Tl2SrPbSi2Te6 in P-31c (temperature: 600, bands: hse06, carriers: electrons, doping: 19) was studied in strained cells' levels (r2SCAN, without spin-orbit coupling), where its electron deformation potential equals 0.4 eV. GeAsTe in Pnna (temperature: 600, bands: hse06, carriers: electrons, doping: 19) was studied in strained cells' levels (r2SCAN, without spin-orbit coupling), where its electron deformation potential equals 2.1 eV. KMo2O4 in P-1 (temperature: 900, bands: hse06, carriers: electrons, doping: 19) was studied in strained cells' levels (r2SCAN, without spin-orbit coupling), where its electron deformation potential equals 1.7 eV. Within strained cells' levels (r2SCAN, without spin-orbit coupling), Zn2InSbO6 in R3 (temperature: 300, bands: hse06, carriers: electrons, doping: 19) is found to have an electron deformation potential of 6.5 eV. Within strained cells' levels (r2SCAN, without spin-orbit coupling), Cu9Sc5Se12 in Pm is found to have an electron deformation potential of 0.9 eV. Te4S in C2 (temperature: 300, bands: hse06, carriers: electrons, doping: 19) was studied in strained cells' levels (r2SCAN, without spin-orbit coupling), where its electron deformation potential equals 1.4 eV. Within strained cells' levels (r2SCAN, without spin-orbit coupling), Cu2HgSiTe4 in I-4 (temperature: 600, bands: hse06, carriers: electrons, doping: 19) is found to have an electron deformation potential of 6.0 eV. Bi2OSe2 in P4/nmm (temperature: 600, bands: hse06, carriers: electrons, doping: 19) was studied in strained cells' levels (r2SCAN, without spin-orbit coupling), where its electron deformation potential equals 5.3 eV. MgIn2SnO6 in R3 (temperature: 300, bands: hse06, carriers: electrons, doping: 19) was studied in strained cells' levels (r2SCAN, without spin-orbit coupling), where its electron deformation potential equals 5.8 eV. Within strained cells' levels (r2SCAN, without spin-orbit coupling), Ca2BiVO6 in Cmc21 is found to have an electron deformation potential of 1.6 eV. Within strained cells' levels (r2SCAN, without spin-orbit coupling), La6TeO12 in R-3 (temperature: 900, bands: hse06, carriers: electrons, doping: 19) is found to have an electron deformation potential of 2.0 eV. SbAsTe3 in C2/m (temperature: 600, bands: hse06, carriers: electrons, doping: 19) was studied in strained cells' levels (r2SCAN, without spin-orbit coupling), where its electron deformation potential equals 2.4 eV. Li3Zr4Ni4In3Pb in R3m (temperature: 300, bands: hse06, carriers: electrons, doping: 19) was studied in strained cells' levels (r2SCAN, without spin-orbit coupling), where its electron deformation potential equals 0.2 eV. MgCdSn2O6 in R3 (temperature: 300, bands: hse06, carriers: electrons, doping: 19) was studied in strained cells' levels (r2SCAN, without spin-orbit coupling), where its electron deformation potential equals 5.3 eV. Within strained cells' levels (r2SCAN, without spin-orbit coupling), Cs2NaSn3Sb3 in P3m1 (temperature: 600, bands: hse06, carriers: electrons, doping: 19) is found to have an electron deformation potential of 1.8 eV. ZrAt2 in P63/mmc (temperature: 600, bands: hse06, carriers: electrons, doping: 19) was studied in strained cells' levels (r2SCAN, without spin-orbit coupling), where its electron deformation potential equals 1.8 eV. Within strained cells' levels (r2SCAN, without spin-orbit coupling), Au2SbAsTe2 in P2_1/c (temperature: 600, bands: hse06, carriers: electrons, doping: 19) is found to have an electron deformation potential of 2.2 eV. Within strained cells' levels (r2SCAN, without spin-orbit coupling), Se8S in C2 is found to have an electron deformation potential of 4.0 eV. Within strained cells' levels (r2SCAN, without spin-orbit coupling), HgTe6 in C2 (temperature: 300, bands: hse06, carriers: electrons, doping: 19) is found to have an electron deformation potential of 1.7 eV. CO2 (carbon dioxide) in P4_2/mnm (temperature: 300, bands: hse06, carriers: electrons, doping: 19) was studied in strained cells' levels (r2SCAN, without spin-orbit coupling), where its electron deformation potential equals 1.2 eV. Within strained cells' levels (r2SCAN, without spin-orbit coupling), TaCu3Po4 in P-43m (temperature: 600, bands: hse06, carriers: electrons, doping: 19) is found to have an electron deformation potential of 2.0 eV. Within strained cells' levels (r2SCAN, without spin-orbit coupling), Th3P4 in I-43d (temperature: 600, bands: hse06, carriers: electrons, doping: 19) is found to have an electron deformation potential of 4.7 eV. Within strained cells' levels (r2SCAN, without spin-orbit coupling), Cu2AgSnP7 in P2_1 is found to have an electron deformation potential of 2.3 eV. MgSb2 in I4_122 (temperature: 900, bands: hse06, carriers: electrons, doping: 19) was studied in strained cells' levels (r2SCAN, without spin-orbit coupling), where its electron deformation potential equals 2.0 eV. Sn2Se3 (tin sesquiselenide) in Pnma (temperature: 600, bands: hse06, carriers: electrons, doping: 19) was studied in strained cells' levels (r2SCAN, without spin-orbit coupling), where its electron deformation potential equals 1.6 eV. Cs2Cu7Nb3Te12 in Imm2 (temperature: 300, bands: hse06, carriers: electrons, doping: 19) was studied in strained cells' levels (r2SCAN, without spin-orbit coupling), where its electron deformation potential equals 0.7 eV. Te8S in C2 (temperature: 300, bands: hse06, carriers: electrons, doping: 19) was studied in strained cells' levels (r2SCAN, without spin-orbit coupling), where its electron deformation potential equals 2.6 eV. BeSnAsP in Cc was studied in strained cells' levels (r2SCAN, without spin-orbit coupling), where its electron deformation potential equals 1.7 eV. CuTeCl5 in P4/n was studied in strained cells' levels (r2SCAN, without spin-orbit coupling), where its electron deformation potential equals 1.7 eV. Within strained cells' levels (r2SCAN, without spin-orbit coupling), ZnSb2 in P2_1/c (temperature: 900, bands: hse06, carriers: electrons, doping: 19) is found to have an electron deformation potential of 2.4 eV. Within strained cells' levels (r2SCAN, without spin-orbit coupling), Hg2SiTe4 in I-4 (temperature: 600, bands: hse06, carriers: electrons, doping: 19) is found to have an electron deformation potential of 3.6 eV. Sb2Te3 (antimony tritelluride) in Pnma (temperature: 600, bands: hse06, carriers: electrons, doping: 19) was studied in strained cells' levels (r2SCAN, without spin-orbit coupling), where its electron deformation potential equals 2.3 eV.